Calculated properties

orthorhombic La3Ni(1 0 0) surface [No. 62], 3.5-Å-thick slab
functional: DFT (r2SCAN)
surface energy γ: 1.0 J m⁻²

tetragonal La4CuZn(1 1 0) surface [No. 123], 10.5-Å-thick slab
functional: WC
remark: doubtful: it includes the strain energy of another functional's geometry
surface energy γ: 1.0 J m⁻²

tetragonal CaZn2Si2(1 0 0) surface [No. 139], 4.2-Å-thick slab
functional: PET-MAD-S 1.6 (machine-learned potential)
surface energy γ: 1.0 J m⁻²

hexagonal Zr3Mn3Ge2Si(10-10) surface [No. 189], 22.7-Å-thick slab
functional: HSEsol
remark: doubtful: it includes the strain energy of another functional's geometry
surface energy γ: 2.5 J m⁻²

V5Cr4Ni [P4/mmm], (110) surface, 4.1 Å film
functional: DFT (r2SCAN)
surface energy γ: 3.0 J m⁻²

Sr5SSe4 [I4/mmm], (100) surface, 4.4 Å film
functional: rMS-RPBEl
remark: doubtful: it includes the strain energy of another functional's geometry
surface energy γ: 0.5 J m⁻²

MgCuP [P63mc], (11-20) surface, 5.9 Å film
functional: DFT (r2SCAN)
remark: doubtful: the cells may differ in a second way, such as a distortion that only some of them made, so their differences needn't come from the stated change
surface energy γ: 0.9 J m⁻²

RuIr [P-6m2], (11-20) surface, 6.8 Å film
functional: SevenNet-0 (machine-learned potential)
surface energy γ: 2.8 J m⁻²